DFT results

| Crystal | Symmetry | System | Functional | Remark | Result |
|---|---|---|---|---|---|
| gaseous TeO2 | - | name: tellurium dioxide | binary-encounter-Bethe (BEB) theory on Hartree-Fock orbitals with an ωB97M-V threshold | not checked against measurements | total electron impact ionisation cross-section at 12 eV 0.150 Å²; total electron impact ionisation cross-section at 15 eV 0.747 Å²; total electron impact ionisation cross-section at 20 eV 2.22 Å²; total electron impact ionisation cross-section at 30 eV 4.35 Å²; total electron impact ionisation cross-section at 50 eV 6.24 Å²; total electron impact ionisation cross-section at 70 eV 6.78 Å² |
| O vacancy occupied by two H in amorphous In-Ga oxide with In:Ga = 2:1 | - | averaged over sites | r²SCAN + transition-state theory | a learned potential made the glass; not checked against measurements; only 4 of 8 sites gave a value; in r2SCAN it would probably ionise first at some sites | log10(Γ/s⁻¹) of the minimum-barrier 2 H(metal) → H(metal) + hydroxyl transition, q = 0, T = 100 °C -3.6; log10(Γ/s⁻¹) of the minimum-barrier 2 H(metal) → H(metal) + hydroxyl transition, q = 0, T = 250 °C 1.2; log10(Γ/s⁻¹) of the minimum-barrier 2 H(metal) → H(metal) + hydroxyl transition, q = 0, T = 400 °C 4.0 |
| Os | P63/mmc | free-standing [10-10] NW (diameter 0.48 nm), 6 atoms per unit cell, T = 300 K, transport along the wire axis | PBEsol on rescaled r²SCAN geometries | not checked against measurements | ballistic electrical conductance for a chemical potential shift of -0.2 eV 2.70 G₀; ballistic electrical conductance for a chemical potential shift of -0.1 eV 2.99 G₀; ballistic electrical conductance for a chemical potential shift of +0.1 eV 3.80 G₀; ballistic electrical conductance for a chemical potential shift of +0.2 eV 3.57 G₀ |
| Si(100)-(2×1), with one H on each dimer atom | - | reaction Si-H* + Hf(NEtMe)4 → Si-Hf(NEtMe)3* + HNEtMe (ligand exchange on a hydrogen-ended surface), 1.18 nm² cell | rev-vdW-DF2//r²SCAN+rVV10 | not checked against measurements; a lower path may exist; crowded by its periodic images | activation barrier relative to the adsorbed state 0.56 eV; E_TS − E(separated reactants) -0.23 eV; reverse activation energy from the adsorbed products 0.07 eV |
| OH-terminated α-Al2O3(0001) with 15.3 bridging OH nm⁻² | - | band of the O-H stretch of OH bonded to two Al (the lower in wavenumber of 2 such; one mode per cell) at the reacting site before the step O-H* + SiMe3Cl → O-SiMe3* + HCl, cell area 1.4 nm² | HSE06-D3(BJ) | not checked against measurements | absolute IR intensity A per cell (E-field perpendicular to the surface) 10 km/mol |
| gaseous CoMe(CO)3 | - | name: tricarbonyl(methyl)cobalt | ωB97X-D3(BJ) | a ground state's spin is unsure | shortest Co–C bond length (central atom to ligand) 1.779 angstrom; maximum centre-to-ligand Co–C distance 1.993 angstrom; minimum C-Co-C angle 84 degrees; widest C–Co–C angle 175 degrees |
| VO(NH2)3⁻(g) → VO(NH2)2(g) + NH2⁻(g) | - | - | ωB97M-V//ωB97X-D3(BJ) | not checked against measurements; unsure, as CCSD(T) disagrees | energy change on dissociation at 0 K 3.48 eV |
| BP | F-43m | APB on (110) | HSE06 on r²SCAN geometries | not checked against measurements | fault energy per unit area 581 mJ/m² |
| amorphous InGaZnO4 generated with a cooling rate of 270 K/ps | - | O atom (bonded to 2 In, 1 Ga and 2 Zn; to 2 In, 1 Ga and 1 Zn without the defect; 3.22 Å from the defect) at interstitial H (charge -1; as H on metal; nearest metals Zn at 1.6 Å, Zn at 1.8 Å, In at 2.7 Å, Zn at 3.2 Å and Zn at 3.6 Å) | LAK on r²SCAN geometries | such values missed their lab check; a learned potential made the glass; the structure isn't a minimum in HSE06; usually not the lowest form at this charge | C_Q(¹⁷O) 2.61 MHz |
| decomposition of surface-bound SiCH3 to surface-bound CH3 and silicon adatom on Cu(111) | - | - | rev-vdW-DF2 | not checked against measurements | ΔE of reaction with adsorbates at infinite separation 1.12 eV |
| AlH2(EtCp) adsorbed on Al/Ir-terminated IrAl(110) | - | - | RPBE//rev-vdW-DF2 | the same calculation in rev-vdW-DF2 missed its lab check on binding energies; a bond is so stretched that an adsorbate may be little more than its pieces; a pose with a barely broken bond is lower; some starts fell apart, so it may be short-lived | adsorption free energy in the harmonic approximation at 200 °C and 10 Pa -0.48 eV; adsorption free energy in the harmonic approximation at 300 °C and 10 Pa -0.20 eV; adsorption free energy in the harmonic approximation at 400 °C and 10 Pa 0.08 eV |
| V_O filled by one H in amorphous In-Zn-O, In:Zn = 5:1 | - | total charge +1, r(H–In)₁ = 1.79 Å, r(H–In)₂ = 2.24 Å, r(H···O) = 2.54 Å to the nearest O | r²SCAN | a learned potential made the glass; this method's wavenumbers just missed their lab check | largest harmonic wavenumber of the hydrogen vibrations 1577 cm-1; q_Bader(H) -0.42 e |
| wet-etch step in which HF in water breaks the Ge-H bond of GeH3-H | - | 3 additional explicit water molecules, 1 M etchant, direct pathway without adduct formation | ωB97M-V/SMD//B3LYP-D4 | this method missed its lab check; ωB97M-V's barriers for Ge and SiGe are far above those from measured etch rates | Δ‡G at 25 °C (greatest increase from the reactants or any preceding local minimum) 142.5 kJ/mol; base-10 logarithm of the per-bond Eyring rate in s⁻¹ at 25 °C and an etchant concentration of 1 mol L⁻¹ -12.2; common logarithm of the per-bond second-order rate constant k_2 in L mol⁻¹ s⁻¹ (Eyring theory, 25 °C, infinite dilution) -12.2 |
| amorphous oxide with a metal composition of In:Ga:Zn = 2:1:3 | - | O atom (bonded to 2 In and 2 Zn; to 2 In and 1 Zn without the defect; 3.13 Å from the defect) at an O vacancy holding one H (charge +1; as H on metal; the missing O was bonded to 2 In and 2 Zn; nearest metals In at 1.9 Å, Zn at 1.9 Å, In at 2.4 Å, Zn at 2.4 Å and Zn at 3.7 Å) | LAK on r²SCAN geometries | such values missed their lab check; a learned potential made the glass; the sign means little, as η is near 1 | C_Q(¹⁷O) -3.10 MHz |
| SiCl4 surface species on C54-TiSi2(131) with Si and Ti in the outermost layer (axis lengths a < b < c) | - | - | RPBE//rev-vdW-DF2 | the same calculation in rev-vdW-DF2 missed its lab check | adsorbate binding energy (negative = attractive) 0.18 eV; formation energy E_f with respect to gaseous HCl, SiH4 and H2 -2.57 eV |
| cubic BAs | F-43m | O on As's site | r²SCAN with HSE06 band edges | such peaks were too low in GaN; this method missed its lab check on levels | free-to-bound emission peak (radiative hole capture, initial q = -1) 0.98 eV |
| AlEt3 adsorbed on bare anatase TiO2(101) | - | coverage 0.86 per nm², reacted: split into AlC4H10 (on O and Ti) and C2H5 (on O), 1 Al-C bond opened | r²SCAN+rVV10 | not checked against measurements; electrons probably enter the slab's conduction band, so it's sensitive to the cell and method; counts from the monomer, though the vapour can be largely dimers; other products may be lower | E_ads for reactive adsorption from the gas phase (negative if exothermic) -2.50 eV |
| the gas-phase reaction MgCpI → MgCp + I | - | - | a collision-limit estimate on CCSD(T)//PBE0-D3(BJ) | not checked against measurements | common logarithm of an upper bound on the high-pressure-limit rate constant in s⁻¹ at 200 °C -21.4; common logarithm of an upper bound on the high-pressure-limit rate constant in s⁻¹ at 300 °C -14.8; common logarithm of an upper bound on the high-pressure-limit rate constant in s⁻¹ at 400 °C -10.1 |
| ZnO (hexagonal, P63mc) with 6.25% Se occupancy on the O site (2.6×10²¹ cm⁻³) | - | non-SOC calculation, ordered array of neutral impurities, host at its undoped r2SCAN lattice constants | LAK on r²SCAN geometries | not checked against measurements; the valence band edge is ill-defined | calculated mean energy of the second-lowest impurity band in the gap (above the valence band edge) 0.33 eV; calculated bottom of the second-lowest impurity band in the gap (above the valence band edge) -0.060 eV; calculated top of the second-lowest impurity band in the gap (above the valence band edge) 0.64 eV; filling of the second-lowest impurity band in the gap 100 %; share on Se of the second-lowest impurity band in the gap 30 %; share on Se's neighbors of the second-lowest impurity band in the gap 26 % |
| monoclinic ZrO2 | P21/c | B on Zr's site, charge -1, B relaxed off the site, like an interstitial beside a vacancy, no free-carrier scattering, 1e20 defects/cm³, 300 K, relaxation-time approximation | PBEsol (partly with r²SCAN force constants) + T-matrix and Boltzmann transport | the same calculation in r2SCAN missed its lab check on dopants that give free carriers; the defect's scattering is probably a little low; the host's anharmonic force constants fit less well than usual | phonon frequency f_50 at 50% of the accumulated κ_ph 2.6 THz; phonon MFP at 50% thermal conductivity accumulation 20 nm |
| formation of SiF3(OP(O)(OH)2) and Si(OH)4 from H3PO4 and Si(OH)3(OSiF3) in water | - | in pure water, 1 M undissociated molecules, continuum solvation only | ωB97M-V/SMD//B3LYP-D4 | checked against only a few measurements | reaction free energy at 25 °C 23.7 kJ/mol; electronic reaction energy 24.8 kJ/mol |
| amorphous oxide with a metal composition of In:Ga:Zn = 3:2:1 | - | O atom (bonded to 3 In; 2.83 Å from the defect) at an O vacancy holding one H (charge +1; as H on metal; the missing O was bonded to 3 In and 1 Ga; nearest metals In at 1.9 Å, In at 2.2 Å, In at 2.6 Å, Ga at 2.7 Å and In at 3.8 Å) | HSE06 on r²SCAN geometries | such values missed their lab check; a learned potential made the glass | C_Q(¹⁷O) 6.14 MHz |
| α-cristobalite SiO2(101) with single silanols (one OH per surface Si) at 4.9 per nm² | - | reaction O-Hf(NEtMe)3* + HCOOH → O-Hf(NEtMe)2(O2CH)* + HNEtMe (co-reactant's ligand exchange; following O-H* + Hf(NEtMe)4 → O-Hf(NEtMe)3* + HNEtMe; the grafted Hf is bonded to one O and one OH of the surface), 1.63 nm² surface cell | r²SCAN+rVV10 | not checked against measurements; other bonds change too | reaction energy after desorption of the gaseous product, relative to the separated reactants -1.92 eV; ΔE_rxn from the separated reactants to the adsorbed products, prior to desorption -1.73 eV |
| gas-phase reaction SiH3OCH(CH2N(CH3)2)(CH3) → Hdmap + SiH2 | - | Hdmap: 1-dimethylamino-2-propanol | PBE0-D3(BJ) | not checked against measurements | ΔH_298K of reaction 318.2 kJ/mol; ΔS_reaction (T = 298 K, P = 1 bar) 169 J/(mol K) |
| gas-phase reaction WCl5(OMe2) → WCl5 + Me2O | - | - | a collision-limit estimate on ωB97M(2)//PBE0-D3(BJ) | not checked against measurements; spin-orbit coupling is treated only roughly | common logarithm of an upper bound on the high-pressure-limit rate constant in s⁻¹ at 200 °C 8.9; common logarithm of an upper bound on the high-pressure-limit rate constant in s⁻¹ at 300 °C 10.4; common logarithm of an upper bound on the high-pressure-limit rate constant in s⁻¹ at 400 °C 11.4 |
| amorphous Ta2O5 with 4.7 OH per nm² | - | reaction O-H* + HfCpCl3 → O-HfCl3* + CpH (HfCpCl3 = trichloro(cyclopentadienyl)hafnium), 1.27 nm² cell | ωB97M-V//r²SCAN+rVV10 | not checked against measurements; one patch of a glass that a learned potential made; other bonds change too; the slab has a lower form | reaction energy before product desorption, relative to the separated reactants -1.24 eV; overall energy change of reaction from isolated reactants to isolated products -0.65 eV; by-product desorption energy 0.60 eV |
| HfI4 on OH-terminated 4H-SiC(0001), all top-layer Si dangling bonds capped by OH | - | molecular adsorption, coverage 1.02 nm⁻² | ωB97M-V//r²SCAN+rVV10 | not checked against measurements; an idealized termination | electronic adsorption energy ΔE_ads, exothermic negative -1.11 eV |
| a 5-atom Rh cluster on bare monoclinic HfO2(-111) | - | unreacted with the surface | rev-vdW-DF2 | the same calculation in r2SCAN+rVV10 missed its lab check | energy of the heaped or upright form less the flat-lying form -1.35 eV |
| the reaction Ti(NH)I3* + H* → Ti(NH)I2* + HI* on N/Ti-terminated TiN(100) | - | - | RPBE//rev-vdW-DF2 | only an estimate, as no saddle converged | barrier height from the separately adsorbed reactants 1.48 eV |
| amorphous HfO2 between Ti3AlC(001) electrodes | - | Hf atom (bonded to 6 O at 2.05 to 2.76 Å and 1 Al at 2.97 Å; 2.4 Å into the amorphous HfO2 from the electrode's outer plane) in a stack | LAK ΔSCF on r²SCAN geometries | atoms' shifts narrowly missed their lab check; one small model of the interface; the stack's own moments are left out; a final state screened by an electron from the metal, up to 1 eV under the poorly screened one; the oxide's binding energies are probably too high | shift in Hf 4f core-electron binding energy (CEBE) on going from HfF4 gas (vacuum-level zero) to the solid (Fermi-level zero) -9.07 eV |
| Ir deposited on Ir(111) by thermal ALD with the (MeCp)Ir(COD) → CH3CH2I → H2 pulsing sequence | - | doses: 10 Pa for 2 s then 100 Pa for 10 s then 100 Pa for 10 s, with 5 s purges, cod: 1,5-cyclooctadiene | a mean-field microkinetic model on r²SCAN+rVV10//rev-vdW-DF2 (worse than guessing on published processes) | this model missed its lab check; the model has no sink for the precursor's carbon, so any that stays limits growth; near this end, the cycles swing, perhaps falsely, and their mean is taken | onset temperature of the ALD window in a scan from 50 to 400 °C 350 °C |
| amorphous Ga-Zn oxide (Ga:Zn = 1:1) | - | Ga atom (bonded to 4 O; 3.85 Å from the defect) at an O vacancy (charge 0; the missing O was bonded to 3 Ga; nearest metals Ga at 1.5 Å, Ga at 1.7 Å, Ga at 2.7 Å, Zn at 3.1 Å and Zn at 3.2 Å) | r²SCAN | not checked against measurements; a learned potential made the glass; with the core hole its sign may differ | initial-state Ga 1s core-level binding energy shift relative to the Ga average in the defect-free film -0.57 eV; defect-induced initial-state shift in the Ga 1s binding energy of the same atom -0.26 eV |